{"formula": "LaTiRuO6", "sg": "No. 149", "xc": "r2SCAN", "enthalpy of formation [eV/atom]": -2.6}
{"formula": "CaAl2Se4", "sg": "No. 166", "xc": "r2SCAN", "enthalpy of formation [eV/atom]": -1.3}
{"formula": "WO3", "sg": "P63", "expt.": "WO3 (P21/c): formation enthalpy = -201.45 kcal/mol, or -2.1839 eV/atom (298 K, yellow form)", "xc": "r2SCAN", "enthalpy of formation [eV/atom]": -2.3}
{"formula": "SnSiF", "sg": "P2/c", "xc": "r2SCAN+rVV10", "enthalpy of formation [eV/atom]": -1.3}
{"formula": "PdTl", "sg": "No. 198", "xc": "r2SCAN", "enthalpy of formation [eV/atom]": -0.2}
{"formula": "Ge5C2F2", "sg": "No. 2", "xc": "r2SCAN+rVV10", "enthalpy of formation [eV/atom]": -0.7}
{"formula": "TiMnFeAl", "sg": "No. 216", "xc": "r2SCAN", "enthalpy of formation [eV/atom]": -0.3}
{"formula": "Nb2MnH2", "sg": "No. 147", "case": "ISPIN = 1", "xc": "r2SCAN+rVV10", "enthalpy of formation [eV/atom]": 0.1}
{"formula": "Mn2Cr3O10", "sg": "No. 136", "xc": "r2SCAN+U", "enthalpy of formation [eV/atom]": -2.0}
{"formula": "Li3Co3Ga4", "sg": "No. 147", "xc": "r2SCAN", "enthalpy of formation [eV/atom]": -0.2}
{"formula": "Ag2TeO2", "sg": "No. 2", "xc": "r2SCAN+rVV10", "enthalpy of formation [eV/atom]": -0.5}
{"formula": "IrIBr2", "sg": "No. 12", "case": "ISPIN = 1", "xc": "r2SCAN+rVV10", "enthalpy of formation [eV/atom]": -0.3}
{"formula": "RuIrTaSe6", "sg": "No. 8", "xc": "r2SCAN+rVV10", "enthalpy of formation [eV/atom]": -0.5}
{"formula": "NbO-type rhenium mononitride", "xc": "r2SCAN", "enthalpy of formation [eV/atom]": 0.0}
{"formula": "TiO2(CO2)2", "sg": "No. 2", "xc": "r2SCAN+rVV10", "enthalpy of formation [eV/atom]": -2.0}
{"formula": "Ca2TaN3", "sg": "No. 36", "case": "ISPIN = 1", "xc": "r2SCAN", "enthalpy of formation [eV/atom]": -1.5}
{"formula": "MnGeS3", "sg": "No. 5", "xc": "r2SCAN+rVV10", "enthalpy of formation [eV/atom]": -0.6}
{"formula": "YFe2GaC", "sg": "No. 63", "xc": "r2SCAN", "enthalpy of formation [eV/atom]": -0.3}
{"formula": "ErNi2ScO5", "sg": "No. 26", "xc": "r2SCAN+U", "enthalpy of formation [eV/atom]": -2.5}
{"formula": "CuCoIn2Se5", "sg": "I-42d", "xc": "r2SCAN+rVV10", "enthalpy of formation [eV/atom]": -0.4}
{"formula": "Be2GeON2", "sg": "C2", "xc": "r2SCAN", "enthalpy of formation [eV/atom]": -1.4}
{"formula": "YCr2ZrO6", "sg": "P21", "xc": "r2SCAN", "enthalpy of formation [eV/atom]": -3.0}
{"formula": "BP (boron phosphide)", "sg": "No. 186", "expt.": "BP (phase not stated): formation enthalpy = -0.598 eV/atom (298 K, crystalline, fluorine bomb calorimetry)", "xc": "r2SCAN", "enthalpy of formation [eV/atom]": -0.5}
{"formula": "ordered CdTe0.25Se0.75", "sg": "No. 160", "xc": "r2SCAN+rVV10", "enthalpy of formation [eV/atom]": -0.7}